Computed values

| compound | symmetry | system | theory | volume [Å³/atom] |
|---|---|---|---|---|
| rubidium hexafluorosilicate (Rb2SiF6) | Fm-3m | -1% uniaxial strain along [111] | vdW-DF | 17.0 |
| HfRuSi | F-43m | - | PBEsol | 17.8 |